formula & space group & case & observed & theory & remark & result \\
\hline
InTe (indium monotelluride) & Fm-3m & $\mathrm{S_{Te}}$, 1 out of 16 & - & DFT-PBEsol & - & mean density of states in a window of roughly ±0.4 eV centred on E$_{F}$ 0.430 states/eV per atom \\
Al2PAs & C2/m & neutral As vacancy, 32-atom cell & - & OFR2 & - & mean density of states in a window of roughly ±0.4 eV centred on E$_{F}$ 0.139 states/eV per atom \\
Ir1 Mo1 Rh1 W1 & Pmmm & - & - & DFT-HSE06 & - & mean density of states in a window of roughly ±0.4 eV centred on E$_{F}$ 0.387 states/eV per atom \\
Sr1 Zn11 & I4$_{1}$/amd & $\mathrm{Ga_{Zn}}$ (site 3 of 3), 1 out of 22 & - & DFT-PBEsol & - & mean density of states in a window of roughly ±0.4 eV centred on E$_{F}$ 0.215 states/eV per atom \\
Co1 Cu2 Ni1 & P3m1 & - & - & DFT-r2SCAN & - & mean density of states in a window of roughly ±0.4 eV centred on E$_{F}$ 0.625 states/eV per atom; degree of spin polarisation around E$_{F}$ -43.73 %; largest local magnetic moment (spin contribution) 1.828 μB \\
Sc4Ir7Ge6 & Im-3m & Ga substituting for Ge, 1 in 12 & - & DFT-r2SCAN & - & mean density of states in a window of roughly ±0.4 eV centred on E$_{F}$ 0.390 states/eV per atom \\
N1 O1 Zr6 & R32 & $\mathrm{S_{O}}$, 1 out of 4 & - & DFT-PBEsol & - & mean density of states in a window of roughly ±0.4 eV centred on E$_{F}$ 0.731 states/eV per atom \\
Au7InSn2Sb2 & Fmmm & Zn substituting for Au (6-fold site), 1 in 14 & - & DFT-PBEsol & - & mean density of states in a window of roughly ±0.4 eV centred on E$_{F}$ 0.426 states/eV per atom \\
Ti2RuFe2IrGa2 & P-4m2 & - & - & DFT-r2SCAN & - & mean density of states in a window of roughly ±0.4 eV centred on E$_{F}$ 0.558 states/eV per atom; degree of spin polarisation around E$_{F}$ -59.63 %; largest local magnetic moment (spin contribution) 0.820 μB \\
Ag1 Cu6 & I4/mmm & $\mathrm{Au_{Ag}}$, 1 out of 5 & - & DFT-HSE06 & - & mean density of states in a window of roughly ±0.4 eV centred on E$_{F}$ 0.229 states/eV per atom \\
Ir5In2Sn5 & I4mm & - & - & MS-B86bl & doubtful: the average over energy may be far from the value at the Fermi level itself, and can even change the other way & mean density of states in a window of roughly ±0.4 eV centred on E$_{F}$ 0.401 states/eV per atom \\
C1 Si4 & I4$_{1}$/amd & $\mathrm{Ge_{Si}}$ (next to 2 C), 1 out of 40 & - & DFT-HSE06 & - & mean density of states in a window of roughly ±0.4 eV centred on E$_{F}$ 0.046 states/eV per atom \\
Ga5 Hf1 Ru1 & P4/mmm & neutral $\mathrm{Ru_{Ga}}$ (11-fold site), simulation box of 28 atoms & - & r²SCAN+SOC & - & mean density of states in a window of roughly ±0.4 eV centred on E$_{F}$ 0.384 states/eV per atom \\
AlGa & R-3m & neutral H interstitial, under -1.5% of biaxial strain in the (0001) plane ({111} on the underlying cubic axes), 32-atom cell & - & MS-PBEl & - & mean density of states in a window of roughly ±0.4 eV centred on E$_{F}$ 0.378 states/eV per atom \\
ordered NbMoS$_{3.5}$Se$_{0.5}$ & P3m1 & $\mathrm{As_{S}}$ (site 1 of 7), 1 out of 21 & - & GFN1-xTB (tight binding) & doubtful: it relaxed to a cell whose proportions differ from the given one's by over 8% & mean density of states in a window of roughly ±0.4 eV centred on E$_{F}$ 0.611 states/eV per atom \\
Ir1 Mg2 Si2 & P4/mbm & neutral $\mathrm{V_{Mg}}$, simulation box of 40 atoms & - & DFT-PBEsol & - & mean density of states in a window of roughly ±0.4 eV centred on E$_{F}$ 0.252 states/eV per atom \\
MnAl (manganese aluminum) & Pm-3m & - & MnAl (τ, P4/mmm): ordered moment 1.94 μB (for Mn) & r²SCAN+SOC & - & mean density of states in a window of roughly ±0.4 eV centred on E$_{F}$ 0.514 states/eV per atom; largest local magnetic moment (spin contribution) 3.285 μB; maximum absolute site-resolved orbital moment m$_{orb}$ 0.012 μB \\
TmNi4Au & F-43m & Li substituting for Au, 1 in 4 & - & DFT-PBEsol & doubtful: the cells may be in different spin or electronic states, so their differences needn't come from the stated change & mean density of states in a window of roughly ±0.4 eV centred on E$_{F}$ 1.990 states/eV per atom; degree of spin polarisation around E$_{F}$ -54.10 %; net μ$_{spin}$ per cell 8.89 μB; largest local magnetic moment (spin contribution) 1.573 μB \\
Y3Zr3TaN8 & R-3m & Hf substituting for Zr, 1 in 12 & - & DFT-r2SCAN & - & mean density of states in a window of roughly ±0.4 eV centred on E$_{F}$ 0.175 states/eV per atom \\
As1 S2 Sc3 & Immm & - & - & DFT-r2SCAN & - & mean density of states in a window of roughly ±0.4 eV centred on E$_{F}$ 0.448 states/eV per atom \\
Ga3 Nb3 Sb3 Ti7 & P-62m & - & - & DFT-PBEsol & doubtful: the average over energy may be far from the value at the Fermi level itself, and can even change the other way & mean density of states in a window of roughly ±0.4 eV centred on E$_{F}$ 0.853 states/eV per atom \\
B2 In1 O6 Sr1 & R-3 & $\mathrm{Cd_{In}}$, 1 out of 4 & - & DFT-PBEsol & - & mean density of states in a window of roughly ±0.4 eV centred on E$_{F}$ 0.465 states/eV per atom \\
C3 Si2 W1 & P3m1 & - & - & HSE12s & - & mean density of states in a window of roughly ±0.4 eV centred on E$_{F}$ 0.230 states/eV per atom \\
Ir3 Mo2 Rh3 & P-6m2 & neutral $\mathrm{V_{Mo}}$ (site 2 of 2), simulation box of 24 atoms & - & rev-vdW-DF2 & - & mean density of states in a window of roughly ±0.4 eV centred on E$_{F}$ 0.705 states/eV per atom \\